Simulation summary

Crystal; Symmetry; Case; Theory; Remark; Result
Zr(NMe2)4 adsorbed on hydroxylated anatase TiO2(001), with 4.7 terminal OH per nm²; -; molecular adsorption, coverage 0.78 nm⁻²; HSE06-D3//r2SCAN+rVV10; "not checked against measurements; the real surface's reconstruction is left out; at best metastable, as a reacted form is lower in r2SCAN+rVV10"; adsorbate binding energy Eb (more negative = stronger binding) -2.11 eV
reaction Al(CH3)3* → Al(CH3)2* + CH3* on Al/Ni-terminated NiAl(110) precovered with 1.2 iPr-amd per nm²; -; 1.64 nm² cell, iPr-amd: N,N'-diisopropylacetamidinate; RPBE//rev-vdW-DF2; "the saddle has no imaginary mode on a rigid slab; the reactant is unbound in this method, so this means little"; forward activation barrier from the adsorbed reactant 0.36 eV
stack of α-In2Se3-type In2S3 (fourfold side down), α-In2Se3-type In2S3 (fourfold side up) and α-In2Se3-type In2S3 (fourfold side up) (bottom to top) in AbBcA BaCcB CbAaC stacking; -; stacking listed bottom to top, anions in uppercase; optB86b-vdW; "not checked against measurements; rough, as the gap is nearly or fully closed"; "Δz between the facing atomic planes of layers 1 and 2 (bottom layer = 1) 2.875 Å; Δz between the facing atomic planes of layers 2 and 3 (bottom layer = 1) 2.970 Å"
WAl12; Im-3; r2SCAN-optimized geometry; LAK + Boltzmann transport with a constant mean free path; the same calculation in r2SCAN missed its lab check; low-field Hall coefficient R0 at T = 295 K -5.68 ×10⁻¹⁰ m³/C
hafnium(III) nitride (HfN); Fm-3m; Ru at an interstitial site; DFT (r2SCAN); "not checked against measurements; it pushes an atom of N off its site"; dissolution energy of Ru, referenced to bulk Ru 9.14 eV
decomposition of surface-bound SiFI to SiF* and I* on Ru/Si-terminated CsCl-type RuSi (110); -; -; RPBE//rev-vdW-DF2; -; forward activation barrier from the adsorbed reactant 0.14 eV
AuAl; P21/m; Al vacancy defect, unit cell angle β = 92°; RPBE + transition-state theory with r2SCAN vibrations; "the same calculation in r2SCAN missed its lab check on diffusion in compounds; the path runs obliquely to this direction"; decadic logarithm of the defect diffusivity in cm²/s at 300 °C, across (001) -8.2
the reaction AlH2(N(CH3)3)* → AlH2* + N(CH3)3* on Al-terminated γ-TiAl(110); -; -; optB88-vdW//rev-vdW-DF2; this method puts whole depositions too far uphill; energy change of the surface reaction, each species adsorbed on its own 0.05 eV
the reaction AlBr* + H* → Al* + HBr* on Al-terminated Al3Ta(110); -; -; rev-vdW-DF2; "this method missed its lab check; the surface itself rearranges; only an estimate, as no saddle converged"; Ea relative to separately adsorbed reactants 1.11 eV
(OH + H)/GaN(10-10) (1 OH per top Ga site, 1 H per top N site); -; etch step *Ga + *OH + HBr(g) → *Ga-Br + H2O(g) (HBr turning OH into H2O), 0.99 nm² surface cell; HSE06-D3(BJ)//r2SCAN+rVV10; "not checked against measurements; a higher saddle may lie on the way; the saddle covers only a later part of the step"; "forward barrier from the starting geometry of the path 0.32 eV; transition-state energy relative to the separated reactants -0.82 eV; largest forward energy span between any two states of the reaction profile, including desorption 0.66 eV"
5-layer stack of MoS2 in AbA BaB CbC BaB AbA stacking; -; stacking listed bottom to top, anions in uppercase; r2SCAN+rVV10; not checked against measurements; "valence band edge Ev at the zone centre relative to the vacuum above the top surface -5.539 eV; proportion of the valence-band-edge state localised in layer 1 from the bottom 6 %; proportion of the valence-band-edge state localised in layer 2 from the bottom 26 %; proportion of the valence-band-edge state localised in layer 3 from the bottom 35 %; proportion of the valence-band-edge state localised in layer 4 from the bottom 26 %; proportion of the valence-band-edge state localised in layer 5 from the bottom 6 %"
4H-SiC; P63mc; interstitial N next to interstitial N, 4H polytype, charge 0, on the C site with 4 Si at 1.89 Å; DFT (r2SCAN); such values missed their lab check; "initial-state C 1s core-level shift ΔEB with respect to the perfect crystal for the atom at 1.0 Å from the defect centre 1.53 eV; initial-state C 1s core-level shift ΔEB with respect to the perfect crystal for the atom at 2.5 Å from the defect centre 0.58 eV; initial-state C 1s core-level shift ΔEB with respect to the perfect crystal for the atom at 2.6 Å from the defect centre -0.31 eV; initial-state C 1s core-level shift ΔEB with respect to the perfect crystal for the atom at 2.7 Å from the defect centre 0.00 eV; initial-state C 1s core-level shift ΔEB with respect to the perfect crystal for the atom at 3.2 Å from the defect centre -0.35 eV; initial-state C 1s core-level shift ΔEB with respect to the perfect crystal for the atom at 3.4 Å from the defect centre -0.32 eV"
dissociative electron attachment to gas-phase BeI2 yielding BeI⁻ + I; -; -; ωB97M-V//ωB97X-D3(BJ); not checked against measurements; thermochemical threshold at 0 K 2.53 eV
Sc4Ir7Si6; Im-3m; r2SCAN structure; r2SCAN + Boltzmann transport with a constant mean free path; "this method missed its lab check; the mean Hall coefficient's sign depends on the scattering that is assumed; the bands' parts of the mean Hall coefficient nearly cancel, so unequal scattering could change even its sign"; low-field Hall coefficient R0 at T = 295 K 0.518 ×10⁻¹⁰ m³/C
gaseous Cu(acac)(thf); -; acac: acetylacetonato, thf: tetrahydrofuran; PBE0-D3(BJ); -; "μ 4.36 D; highest occupied molecular orbital eigenvalue, ε_HOMO -4.86 eV; computed ΔE_HOMO-LUMO 4.44 eV; E_ZPVE 607.2 kJ mol⁻¹; S°(298 K) 534 J/(mol K); harmonic wavenumber of the strongest infrared band 1657 1/cm"
otherwise H-saturated Si(110) surface; -; gain peak (mostly the Si-H stretch of SiH bonded to three Si) in the infrared difference spectrum (after less before, reacting groups only, field normal to the surface, 20 cm-1 line width) of the step SiH4(g) → SiH3* + H* (at two bonded surface atoms (bare Si and bare Si)), cell area 1.3 nm²; r2SCAN+rVV10; "not checked against measurements; this method's intensities are noisy on Si and Ge, and weak ones by twofold or more; the product may have lower forms"; IR intensity gain per cell, expressed as a single line of equal peak height 7.1 km/mol
Sc-substituted wurtzite GaN (25% of all cation sites) with substitution limited to every second c-plane cation layer; -; Ga36Sc12N48 periodic cell, no epitaxial constraint, relaxed lattice; DFT-LDA; the same calculation in r2SCAN+rVV10 missed its lab check; "high-frequency dielectric constant perpendicular to the c axis 6.13; ε∞,∥ 6.17"
SiH2 + rearranged NiPr2⁺ + 2e⁻ channel in the electron ionization of gas-phase SiH2(NiPr2); -; -; r2SCAN-D4//ωB97X-D3(BJ); not checked against measurements; thermochemical threshold at 0 K 8.28 eV
Nb; Im-3m; Hf on Nb's site at the coherent twin boundary on (112), after sliding sideways from the ideal structure; DFT (r2SCAN); -; "hafnium Bader net charge at the nearest site to the fault plane 0.73 e; nearest-neighbor distance of Hf on the site nearest the fault plane 2.857 Å; net atomic charge of Hf from Bader analysis, far from the fault 0.74 e; Hf nearest-neighbour distance far from the fault plane 2.919 Å; defect relaxation volume away from the fault, in the bulk-like region 3.7 Å3"
rocksalt-structured AlN with substitutional Lu at a cation fraction of 25%; -; zero pressure, one Al36Lu12N48 SQS; DFT-LDA; the same calculation in r2SCAN+rVV10 missed its lab check; ΔE relative to wurtzite 195.9 meV per formula unit
the aqueous cleavage of the Al-O bond of Al(OH)2(H2O)-OAl(OH)2(H2O) (a cluster model of Al2O3) by acid hydrolysis with H3O⁺; -; 3 further explicit waters, etchant at 1 mol/L, hydrolysis; ωB97M-V/SMD//B3LYP-D4; "this method missed its lab check; includes the metal's uptake of water; the metal may hold too few waters; forms with a further bridge, which can be much lower, were left out"; "ΔE_elec of the reactant complex vs. separated reactants -129.9 kJ mol⁻¹; ΔE_elec(TS, Al–O cleavage) vs. separated reactants -86.1 kJ mol⁻¹; relative electronic energy of the product complex (separated reactants set to zero) -103.0 kJ mol⁻¹"
H diffusion into the stepped Mo(321) surface; -; the most weakly bound atom of an adsorbed layer of 14.4 H atoms/nm² (8 per cell), with the others left on the surface, from its most stable site up to 2.15 Å deep to that 2.15 to 4.3 Å deep, no tunneling; r2SCAN+rVV10 + harmonic transition-state theory on rescaled rev-vdW-DF2 geometries and vibrations; not checked against measurements; "decimal logarithm of the rate constant k in reciprocal seconds at 200 °C 8.0; decimal logarithm of the rate constant k in reciprocal seconds at 300 °C 8.9; decimal logarithm of the rate constant k in reciprocal seconds at 400 °C 9.6"
InAs (F-43m) at 6.25% Si occupancy of the In site (1.1×10²¹ Si atoms per cm³); -; without spin-orbit coupling, r2SCAN+rVV10 cell size and shape kept as before doping, periodically spaced neutral dopants; HSE06 on r2SCAN geometries; this method missed its lab check; computed dopant-induced band-gap change ΔEg between host-derived band edges -0.140 eV
near-interfacial O_i defect in an a-Al2O3/a-InGaZn4O7 stack; -; 7.0 Å into the amorphous InGaZn4O7 from interface 2, bonded to 1 In + 3 Zn at charge +2, bonded to 1 Ga + 2 In + 1 Zn at charge -2; DFT (r2SCAN); "one site in one model; the glass itself may hold the carrier; the defect moves or rebonds away from this site; the same calculation in HSE06 missed its lab check"; (+1/0) charge transition level above the VBM of amorphous InGaZn4O7 0.13 eV
gas-phase reaction SiCl3(CH2CH2CH3) + SiF(OSiH3)3 → SiFCl2(CH2CH2CH3) + SiCl(OSiH3)3; -; "second reactant: a molecular model of a fluoride; surface modeled: silica"; transition-state theory with Eckart tunneling on r2SCAN-D4//ωB97X-D3(BJ); not checked against measurements; "log₁₀[k∞(100 °C)/(cm³ molec⁻¹ s⁻¹)] -40.3; log₁₀[k∞(200 °C)/(cm³ molec⁻¹ s⁻¹)] -35.3; log₁₀[k∞(300 °C)/(cm³ molec⁻¹ s⁻¹)] -32.0; log₁₀[k∞(400 °C)/(cm³ molec⁻¹ s⁻¹)] -29.7"
amorphous ternary oxide containing gallium and zinc in a mole ratio of 2 to 1; -; "Ga atom (with a share of the trapped electrons; neighbours O at 1.88, 1.90 and 1.95 Å; nearest metal Ga at 2.40 Å; 2.98 Å from the defect) at an O vacancy holding one H (charge -1; as H on metal; the missing O was bonded to 3 Ga; nearest metals Ga at 1.9 Å, Ga at 1.9 Å, Ga at 2.3 Å, Zn at 3.2 Å and Ga at 3.3 Å)"; r2SCAN ΔSCF; "not checked against measurements; a learned potential made the glass; metals trap two of the electrons, and in HSE06 such forms are almost never as stable as charge +1; without the cell's charged background, about 0.2 eV higher per unit of positive charge"; Ga 2p binding energy relative to the average for gallium in the defect-free film -0.58 eV
layer of adsorbed OH on β-Mo2N(001) with mixed Mo/N termination; -; surface cell area 1.08 nm²; optB88-vdW//rev-vdW-DF2; not checked against measurements; "mean energy of formation per adsorbate from H2O(g) and H2(g) at 12.0 per nm² -1.09 eV; mean energy of formation per adsorbate from H2O(g) and H2(g) at 13.0 per nm² -0.96 eV; mean energy of formation per adsorbate from H2O(g) and H2(g) at 14.8 per nm² -0.74 eV; mean energy of formation per adsorbate from H2O(g) and H2(g) at 16.7 per nm² -0.51 eV"
atomic N on the Si-terminated C54-TiSi2(111) surface; -; axes a < b < c, 1.5 N atoms/nm², most stable site; rev-vdW-DF2; the clean surface is partly reconstructed; "N vibrational frequency (lowest of three modes, frozen lattice) 318 1/cm; middle of the three vibrational frequencies of N (host atoms fixed) 407 1/cm; frequency ν of the stiffest of the three localized N modes with the host held fixed 767 1/cm"
gaseous Cr(CO)2; -; name: dicarbonylchromium; ωB97M-V//ωB97X-D3(BJ); "not checked against measurements; spin-contaminated; lacks the spin-orbit correction"; VEA 0.66 eV
clean (001) surface of monoclinic WO3; -; ordered monolayer of the carboxylic acid C3H6O2 (R-COOH → RCOO* + H*, R = ethyl, H* on a surface anion), coverage 1.84 molecules nm⁻², 1 per surface cell; r2SCAN+rVV10 on rev-vdW-DF2 geometries; "this kind of calculation missed its lab check; such changes were mostly too negative; protons moved, so the layer isn't quite the equation's product"; change in work function after coating, taken as the vacuum-level step with band bending neglected -1.46 eV
interstitial O in a stack of amorphous ZrO2 between Pt(111) electrodes; -; 0.9 Å from the electrode's outer plane at interface 2, 9.9×10¹³ per cm²; DFT (PBEsol); one site in one model; "number of electrons the electrode gains from the defect, from Bader analysis -0.83; QTAIM atomic charge of O -0.90 e"
O_i defect in amorphous In-Ga-Zn oxide, cation ratio In:Ga:Zn = 3:1:1; -; charge -2, as an oxide ion, with O bonded to Ga at 1.91 Å, Ga at 2.01 Å, In at 2.17 Å, In at 2.34 Å; DFT (r2SCAN); a learned potential made the glass; "highest harmonic vibrational frequency of the defect atoms (host fixed) 611 1/cm; Bader charge on that O atom -1.32 e"